[DFT (r2SCAN)] ScTiCu4Ga2(001) surface (space group P4/mmm), terminated by ScGa over 2 Cu: vacuum work function = 3.51 eV
[DFT (r2SCAN)] VCoNiRh(010) surface (space group Pmmm), terminated by VCo over NiRh: vacuum work function = 4.57 eV
[DFT (r2SCAN)] TiIrPtAl(112) surface (space group I-4m2), terminated by TiIrPtAl over TiIrPtAl: vacuum work function = 4.54 eV
[r²SCAN+rVV10] CuGeAsTe(01-12) surface (space group R3m), terminated by CuGe over AsTe: vacuum work function = 5.13 eV
[DFT (r2SCAN)] CuCrSe2(10-11) surface (space group R3m), terminated by Se over Cr: vacuum work function = 5.28 eV
[DFT (r2SCAN)] Fe4Ga (space group I4/m), (101) surface, ending in half a plane of Fe over Fe, Fe and Ga: vacuum work function = 3.91 eV
[DFT (r2SCAN)] Y2IrPtSi4 (space group Amm2), (011) surface, ending in half a plane of Y over Si and Pt: vacuum work function = 4.17 eV
[DFT (r2SCAN)] Fe2Al3Si3 (space group P21/c), (001) surface, ending in 2 Si over Si: vacuum work function = 4.27 eV
[DFT (r2SCAN)] Ta3As(100) surface (space group C2/c), terminated by Ta over Ta and Ta: vacuum work function = 3.49 eV
[DFT (r2SCAN)] cubic Cu3N(110) surface, terminated by CuN over 2 Cu: vacuum work function = 5.54 eV [experiment: Cu3N (Pm-3m): work function 5.06 eV]
[DFT (r2SCAN)] Ba2InIrO6(001) surface (space group C2/m), terminated by a half-occupied layer of In over BaO: vacuum work function = 4.10 eV
[DFT (r2SCAN)] Pd3S(112) surface (space group Cmcm), terminated by Pd over S, Pd and 2 Pd: vacuum work function = 5.16 eV
[DFT (r2SCAN)] YPt2B (space group P6222), (10-11) surface, ending in YPt over Pt: vacuum work function = 3.50 eV
[DFT (r2SCAN)] MgAg2Ga(111) surface (space group Fm-3m), terminated by Mg over Ag: vacuum work function = 3.17 eV
[DFT (r2SCAN)] Ti2CrPt(001) surface (space group P4/mmm), terminated by Ti over Cr: vacuum work function = 3.52 eV
[DFT (r2SCAN)] Nd3S4 (space group I-43d), (110) surface, ending in Nd over S: vacuum work function = 2.39 eV